Calculated properties

We ran r2SCAN+rVV10 on P63/mmc Sm(0001) on Pm-3m Ba3SnO(110) and found that its work of separation per unit area is 0.796 J m-2, its d_min (film–substrate) is 3.30 Å and its ΔΦ (Sm relative to Ba₃SnO) is 1.61 eV. When Pt (111) on a Re (0001) substrate, coincidence cell 2 is calculated with r2SCAN+rVV10, the work of separation per unit area is 4.87 J m-2, the d_min (film–substrate) is 2.58 Å and the ΔΦ (Pt relative to Re) is 0.789 eV. We ran r2SCAN+rVV10 on the scheelite-structured SrMoO₄ (001)/Zn (0001) interface (remark: this method failed a lab check: a work of adhesion's change between two substrates) and found that its interface separation energy is 0.400 J m-2, its adhesion energy Wad (capped at twice the metal's surface energy) is 0.399 J m-2 and its equilibrium contact angle is 108 degrees. When Fm-3m Xe(110) on F-43m NbFeSb(110) is calculated with r2SCAN+rVV10, the work of separation per unit area is 0.420 J m-2, the d_min (film–substrate) is 2.89 Å and the potential step due to the interface dipole is -1.29 eV. When Cmcm TiSi2(021) on Pm-3m YAg(110) is calculated with r2SCAN+rVV10, the work of separation per unit area is 2.91 J m-2, the d_min (film–substrate) is 2.57 Å and the ΔΦ (TiSi₂ relative to YAg) is 1.55 eV. We ran r2SCAN+rVV10 on PtSi (011) on a Nb₅Te₄ (110) substrate and found that its work of separation per unit area is 0.975 J m-2, its d_min (film–substrate) is 2.54 Å and its ΔΦ (PtSi relative to Nb₅Te₄) is 0.999 eV. When Zr₂Se (110) on an AlAs (110) substrate is calculated with r2SCAN+rVV10 (remark: this method failed a lab check: work of separation), the work of separation per unit area is 2.05 J m-2. When P6/mmm HfB2(10-11) on Fm-3m Cu(110) is calculated with r2SCAN+rVV10, the work of separation per unit area is 3.39 J m-2, the d_min (film–substrate) is 2.03 Å and the ΔΦ (HfB₂ relative to Cu) is -0.200 eV. When AlInP₂ (112) [zincblende (110)] on a La₂Zr₂O₇ (110) substrate is calculated with r2SCAN+rVV10, the work of separation per unit area is 0.998 J m-2, the d_min (film–substrate) is 1.78 Å and the potential step due to the interface dipole is 1.78 eV. We ran r2SCAN+rVV10 on Ta₂Se₃ (10-1) on a Cu₃TaS₄ (110) substrate (remark: this method failed a lab check: work of separation) and found that its work of separation per unit area is 0.448 J m-2. We ran r2SCAN+rVV10 on PbI₂ (0001) [4H polytype] on a GaAs (110) substrate, coincidence cell 2 and found that its work of separation per unit area is 0.204 J m-2, its d_min (film–substrate) is 3.81 Å and its potential step due to the interface dipole is -0.146 eV. When Pnma GeSe(100) on P42/mnm SnO2(101) is calculated with r2SCAN+rVV10, the work of separation per unit area is 0.716 J m-2, the d_min (film–substrate) is 1.95 Å and the potential step due to the interface dipole is -0.939 eV. When hexagonal GaN (11-20) on a Ba₃V₂O₈ (0001) substrate is calculated with r2SCAN+rVV10, the work of separation per unit area is 0.674 J m-2, the d_min (film–substrate) is 2.00 Å and the potential step due to the interface dipole is 3.30 eV. When Dy (0001) on a GeSe (100) substrate is calculated with r2SCAN+rVV10 (remark: this method failed a lab check: work of separation), the work of separation per unit area is 2.11 J m-2. We ran r2SCAN+rVV10 on RbYS₂ (0001) on a CaS (100) substrate and found that its work of separation per unit area is 0.158 J m-2, its d_min (film–substrate) is 3.60 Å and its potential step due to the interface dipole is -0.507 eV. When NiAs (10-10) on a cubic TaN (100) substrate is calculated with r2SCAN+rVV10, the work of separation per unit area is 1.54 J m-2, the d_min (film–substrate) is 2.55 Å and the ΔΦ (NiAs relative to TaN) is 1.87 eV.